{"compound": "monoclinic Ga2AlAs2P", "space_group": "Cm", "method": "optB88-vdW", "remark": "doubtful: it includes the strain energy of another functional's geometry", "energy of mixing from Ga2AlP3 and Ga2AlAs3 in the Cmc21 structure [meV/atom]": 7.441}
{"compound": "tetragonal SrGa2Te4", "space_group": "I422", "method": "r2SCAN+D3(BJ)", "remark": "doubtful", "static permittivity": 13}
{"compound": "In2GeSTe2", "space_group": "P3m1", "method": "PBEsol", "density of states within about 0.2 eV of the Fermi level [states/eV per atom]": 0.444, "shear modulus (Hill average) [GPa]": 15.81, "Young's modulus (Hill average) [GPa]": 42.89, "elastic constant C11 [GPa]": 79.05, "elastic constant C12 [GPa]": 37.03, "elastic constant C13 [GPa]": 41.16}
{"compound": "rhombohedral Ca2Ni3Au", "space_group": "R-3m", "method": "HSE06", "remark": "without LO-TO splitting", "top optical phonon [cm-1]": 230}